First-principles data

We ran hybrid DFT (HSE06) on a Pd(Nb) center in ferroelectric LiNbO3 and found that its distance from the Pd atom to its nearest neighbour, O (charge +4) is 1.88 Å, its displacement of the Pd atom from the lattice site (charge +4) is 0.65 Å, its distance from the Pd atom to its nearest neighbour, O (charge 0) is 1.92 Å, its displacement of the Pd atom from the lattice site (charge 0) is 0.19 Å, its distance from the Pd atom to its nearest neighbour, O (charge -1) is 1.97 Å and its displacement of the Pd atom from the lattice site (charge -1) is 0.15 Å.